First-principles data

bare, unpassivated (-111) surface of the monoclinic polymorph of HfO2, surface Hf atom (bonded to 6 O, and to Cl of the adsorbate; 0.9 Å below the adsorbate-free surface's top heavy atom) beside the adsorbed product of the step MoO2Cl2 → MoO2Cl* + Cl*, areal coverage of 0.76 per square nanometer | HSE06 ΔSCF on r2SCAN+rVV10 geometries (remark: its lab check passed, but had no case like this; its calibration, in a metal, may not carry over; the product may have lower forms; less sure for a transition metal in a compound) | Hf 4f7/2 XPS peak position on a binding-energy scale zeroed at the adsorbate-free surface's vacuum level and calibrated with one measured line 22.06 eV
α-cristobalite SiO2(101) slab with single (Q3) silanols at a coverage of 4.9 nm⁻², Hf atom (in C10H12HfLaO3; bonded to 3 O, and to 2 O of the surface) of the adsorbed product of the step Hf-O-H* + LaCp3 → Hf-O-La(C5H5)2* + CpH (earlier: HfCl4 binds at O-H and loses Cl as HCl, then H2O replaces the grafted group's Cl with OH, releasing HCl (three times)), areal coverage of 0.61 per square nanometer | PBEsol ΔSCF on r2SCAN+rVV10 geometries (remark: its lab check passed, but had no case like this; its calibration, in a metal, may not carry over; the product may have lower forms; less sure, as electrons probably drifted into a level that the hole pulls down; less sure for a transition metal in a compound) | Hf 4f7/2 XPS peak position on a binding-energy scale zeroed at the adsorbate-free surface's vacuum level and calibrated with one measured line 22.15 eV